DFT results

compound & space group & system & method & remark & result & experiment \\
\hline
Sc$_{2}$GaAlO$_{6}$ & No. 146 & strained +1.5% in shear between [0001] and [1-100] & GGA-PBEsol & doubtful & reciprocal of the direction-averaged inverse hole effective mass 1.546 mₑ & - \\
AlPN$_{2}$ & - & atomically thin sheet, in-plane ε$_{xx}$ = ε$_{yy}$ = +1.6% & LDA & doubtful & reciprocal of the direction-averaged inverse hole effective mass 1.442 mₑ & - \\
Sr$_{2}$MgGe$_{2}$O$_{7}$ melilite & - & uniaxially strained by +1% along [001], zero transverse strain & GGA-PBE & doubtful & reciprocal of the direction-averaged inverse hole effective mass 5.682 mₑ & - \\
LiC & No. 71 & +2% equibiaxial strain in (010) & GLLB-SC & doubtful: the differences between the cells may be largely numerical noise or rounding & reciprocal of the direction-averaged inverse hole effective mass 2.495 mₑ & - \\
In$_{5}$AlP$_{6}$ & No. 115 & -2.4% uniaxial strain parallel to [001] & WC & - & reciprocal of the direction-averaged inverse hole effective mass 0.163 mₑ & - \\
yttrium niobate & No. 4 & -2% equibiaxial strain in (001) & TPSS & - & reciprocal of the direction-averaged inverse hole effective mass 1.800 mₑ; ΔE vs. the undeformed cell 10.06 meV per atom; mean in-plane stress σ$_{∥}$ (positive = tensile) -6.530 GPa & - \\
Ba$_{2}$MgF$_{6}$ & No. 164 & - & GGA-PBE & - & reciprocal of the direction-averaged inverse hole effective mass 7.055 mₑ & - \\
Pb$_{2}$TiHfO$_{6}$ & No. 25 & -3% equibiaxial strain in (001) & GGA-PBE & doubtful & reciprocal of the direction-averaged inverse hole effective mass 0.454 mₑ & - \\
ordered Ga$_{0.5}$Al$_{1.5}$O$_{3}$ & No. 6 & - & mBJ & doubtful & reciprocal of the direction-averaged inverse hole effective mass 2.872 mₑ & - \\
Sn2ZrSiO6 & Amm2 & on the lattice of Ge2ZrSiO6 & GGA-PBE & - & reciprocal of the direction-averaged inverse hole effective mass 0.473 mₑ & - \\
bismuth antimonate & No. 65 & - & LDA & - & reciprocal of the direction-averaged inverse hole effective mass 0.685 mₑ & - \\
AlGaZnO4 & R3m & -1.5% uniaxial strain along [11-20] & GGA-PBE & doubtful & reciprocal of the direction-averaged inverse hole effective mass 1.216 mₑ & - \\
Cu$_{2}$InGaO$_{4}$ & No. 12 & -2% uniaxial strain parallel to [001] & GGA-PBEsol & doubtful & reciprocal of the direction-averaged inverse hole effective mass 1.969 mₑ & - \\
monoclinic KO$_{3}$Cl & - & - & PBEsol+D3(BJ) & - & reciprocal of the direction-averaged inverse hole effective mass 5.953 mₑ & - \\
chromium niobate & No. 63 & - & GGA-PBE & doubtful & reciprocal of the direction-averaged inverse hole effective mass 2.383 mₑ & - \\
ScSnSe$_{2}$I & No. 119 & - & GGA-PBE & - & reciprocal of the direction-averaged inverse hole effective mass 0.320 mₑ; shear modulus (VRH average) 11.52 GPa; Hill-averaged Young's modulus 31.31 GPa; c$_{11}$ 47.77 GPa; c$_{12}$ 33.85 GPa & - \\
Na$_{3}$VAs$_{2}$Cl$_{2}$ & No. 42 & - & r²SCAN & - & reciprocal of the direction-averaged inverse hole effective mass 1.034 mₑ & - \\
InAgRb$_2$Cl$_6$ double perovskite & Fm$\bar{3}$m, No. 225 & -1.5% biaxial strain in the (001) plane, other dimensions held & GGA-PBEsol & doubtful & reciprocal of the direction-averaged inverse hole effective mass 0.568 mₑ & - \\
ScCdInO$_{4}$ & No. 160 & - & GGA-PBEsol & - & reciprocal of the direction-averaged inverse hole effective mass 2.131 mₑ; shear modulus (VRH average) 36.16 GPa; Hill-averaged Young's modulus 100.2 GPa; c$_{11}$ 210.2 GPa; c$_{12}$ 138.4 GPa & - \\
In$_{2}$Sc$_{5}$AlN$_{8}$ & No. 156 & - & GGA-PBE & - & reciprocal of the direction-averaged inverse hole effective mass 0.966 mₑ & - \\
Pb₃ZrHfSnO₉ & Pm, No. 6 & +0.5% uniaxial strain along [100] & GGA-PBEsol & - & reciprocal of the direction-averaged inverse hole effective mass 0.761 mₑ; ΔE vs. the undeformed cell 0.118 meV per atom; uniaxial stress (+ tensile, − compressive) 0.769 GPa & - \\
In2Ga3P2As3 & Imm2 & at 1 GPa & r²SCAN & - & reciprocal of the direction-averaged inverse hole effective mass 0.144 mₑ & - \\
calcium chloride & - & atomically thin sheet & GGA-PBEsol & - & reciprocal of the direction-averaged inverse hole effective mass 3.091 mₑ & - \\
InGa$_{3}$AlN$_{5}$ & No. 8 & - & GGA-PBE & doubtful & reciprocal of the direction-averaged inverse hole effective mass 0.381 mₑ & - \\
rhombohedral aluminium carbide & No. 166 & uniaxially strained by +2.4% along [1-100], zero transverse strain & revPBE+D3(BJ) & - & reciprocal of the direction-averaged inverse hole effective mass 0.713 mₑ & - \\
CdBe$_{4}$S$_{5}$ & No. 160 & - & r²SCAN & - & reciprocal of the direction-averaged inverse hole effective mass 0.749 mₑ & - \\
ordered Sc$_{0.5}$Al$_{0.5}$N & No. 156 & same cell size and shape as InAlN$_{2}$ & LDA & - & reciprocal of the direction-averaged inverse hole effective mass 2.645 mₑ & - \\
ordered MgS$_{0.75}$Te$_{0.25}$ & No. 6 & uniaxially strained by +2.25% along [010], zero transverse strain & SCAN & - & reciprocal of the direction-averaged inverse hole effective mass 0.735 mₑ & - \\
zincblende gallium(III) phosphide & - & - & GGA-PBEsol & - & reciprocal of the direction-averaged inverse hole effective mass 0.207 mₑ & hole mass 0.5 m_e (298 K) \\
ScSi$_{2}$TaO$_{8}$ & No. 119 & -2% uniaxial strain parallel to [001] & GGA-PBE & - & reciprocal of the direction-averaged inverse hole effective mass 2.231 mₑ; ΔE vs. the undeformed cell 5.135 meV per atom; uniaxial stress (+ tensile, − compressive) -7.843 GPa & - \\
InVO4 & I41/a & -1.5% uniaxial strain along [110] & GGA-PBEsol & doubtful & reciprocal of the direction-averaged inverse hole effective mass 1.924 mₑ & - \\
barium indium niobate & No. 123 & (001)-plane biaxial strain: +1%, cell clamped out of plane & GGA-PBE & doubtful & reciprocal of the direction-averaged inverse hole effective mass 0.648 mₑ & - \\